Sn3S4Se2 (space group C2/m, #12) was studied in r²SCAN+D3(BJ) (remark: doubtful), where its hole effective mass (harmonic mean over directions) equals 0.505 m₀. Within r²SCAN, CdGaBiTe (space group Cm, #8) is found to have a lattice parameter a of 7.862 angstrom, a unit cell dimension b of 4.538 angstrom, a lattice parameter c of 7.973 angstrom, a ρ_calc of 6.413 g/cm^3, an average distance from each atom to its closest neighbor of 2.743 angstrom and an average bond length from Ga to its 4 closest atoms of 2.743 angstrom. Within HSE06, the (100) surface plane of Mg4Pt2Ga3 (space group C2/m, #12) (t_film = 13.6 Å) is found to have a vacuum work function of 3.10 eV. Within PBEsol, the (100) surface plane of MnPt7Si2 (space group I4/mmm, #139) (t_film = 3.9 Å) (remark: not the ground state) is found to have a specific surface energy of 2.06 J m-2.